First-principles data

Compound & Case & Functional & Remark & Result \\
\hline
OH adsorbed on Si(110), with one H on each top Si atom & coverage 0.80 per nm², intact & RPBE-D3//r2SCAN+rVV10 & not checked against measurements; a bond of the surface opens & adsorption energy (negative if bound) -2.14 eV \\
Ti(NMe2)4 adsorbed on hydroxylated hexagonal La2O3(0001), with 10.0 OH per nm² & molecular adsorbate, areal density 0.83 nm⁻² & rev-vdW-DF2//r2SCAN+rVV10 & not checked against measurements; one of several forms of this termination; the surface is metastable, as it has a lower form & adsorption energy (negative if bound) -0.92 eV \\
CpH(ads) on Mo(111) & - & r2SCAN+rVV10//rev-vdW-DF2 & the same calculation in rev-vdW-DF2 missed its lab check & adsorption energy E_ads (negative = bound) -2.59 eV; ΔE_form (ref. CH4(g) and H2(g)) 4.18 eV \\
Si-terminated HfSi(210) slab with H2 adsorbed (bulk axes b < c < a) & - & r2SCAN+rVV10//rev-vdW-DF2 & the same calculation in rev-vdW-DF2 missed its lab check & adsorption energy E_ads (negative = bound) -0.44 eV \\
SiHMe3 adsorbed on amorphous HfO2 with 6.7 OH per nm² & molecular adsorbate, areal density 0.84 nm⁻² & ωB97M-V//r2SCAN+rVV10 & not checked against measurements; one small patch, and a learned potential made the glass & adsorption energy (negative if bound) -0.80 eV \\
TiCl4 on hydroxylated SrO-terminated tetragonal SrTiO3(001) with 3.3 μ2-OH (Sr–OH–Sr) and 3.3 lattice OH per nm² & molecular adsorbate, areal density 0.83 nm⁻² & ωB97M-V//r2SCAN+rVV10 & not checked against measurements; the real surface's reconstruction is left out; the surface is metastable, as it has a lower form; a bond of the surface opens & adsorption energy (negative if bound) -3.80 eV \\
Si(OH)(OtBu)3 adsorbed on hydroxylated α-Al2O3(0001), with 15.3 bridging OH per nm² & molecular adsorbate, areal density 0.73 nm⁻² & rev-vdW-DF2//r2SCAN+rVV10 & not checked against measurements & adsorption energy (negative if bound) -1.40 eV \\
Ru(PhEt)(chd) adsorbed on Ru(0001) precovered with 7.5 NH per nm² & 1.59 nm² cell, PhEt: ethylbenzene, chd: 1,3-cyclohexadiene & optB88-vdW//rev-vdW-DF2 & the same calculation in rev-vdW-DF2 missed its lab check on clean surfaces & adsorption energy E_ads (negative = bound) -1.21 eV \\
Rh(Me-amd)(CO)2 adsorbed on Si-terminated MnP-type RhSi(011) (axes b < a < c) & Me-amd: N,N'-dimethylacetamidinate & RPBE//rev-vdW-DF2 & the same calculation in rev-vdW-DF2 missed its lab check; some starts fell apart, so it may be short-lived & adsorption energy E_ads (negative = bound) -1.62 eV; ΔEf (vs. Rh(s), CH4(g), NH3(g), H2O(g), H2(g)) 8.19 eV \\
atomic I adsorbed on Al-terminated θ-CuAl2(001) precovered with 10.9 Al per nm² & surface cell area 1.46 nm² & rev-vdW-DF2 & this method missed its lab check on clean surfaces & adsorption energy E_ads (negative = bound) -2.98 eV; shift in adsorption energy vs. the clean surface (positive if weaker) -0.14 eV \\
ClF3 on freestanding 1L-MoS2 & molecular adsorbate, areal density 0.72 nm⁻² & HSE06-D3//r2SCAN+rVV10 & not checked against measurements & adsorption energy (negative if bound) -0.32 eV \\
CH3F/hydroxylated m-ZrO2(-111), bridging OH density 4.5 nm⁻² & molecular adsorbate, areal density 0.75 nm⁻² & HSE06-D3//r2SCAN+rVV10 & not checked against measurements & adsorption energy (negative if bound) -0.58 eV \\
CH3CCH(ads) on Si-terminated TiSi2(111), C54 phase & - & rev-vdW-DF2 & this method missed its lab check & adsorption energy E_ads (negative = bound) -2.35 eV; ΔE_form (ref. CH4(g) and H2(g)) 2.48 eV \\
hydroxylated β-Ga2O3(010) (5.8 terminal + 5.8 bridging OH per nm²) with adsorbed InCl3 & molecular adsorbate, areal density 0.73 nm⁻² & ωB97M-V//r2SCAN+rVV10 & not checked against measurements; counts from the monomer, though the vapour can be largely dimers & adsorption energy (negative if bound) -2.65 eV \\
PH3 adsorbed on bare wurtzite-phase ZnO(10-10) & molecular adsorbate, areal density 0.75 nm⁻² & r2SCAN+rVV10 & not checked against measurements & adsorption energy (negative if bound) -1.05 eV \\
IrH(PF3)4 on CO-precovered Ir(111) (5.6 CO/nm²) & surface cell area 1.61 nm² & RPBE//rev-vdW-DF2 & the same calculation in rev-vdW-DF2 missed its lab check on clean surfaces; an adsorbed state may be short-lived & adsorption energy E_ads (negative = bound) 0.57 eV; shift in adsorption energy vs. the clean surface (positive if weaker) 0.12 eV \\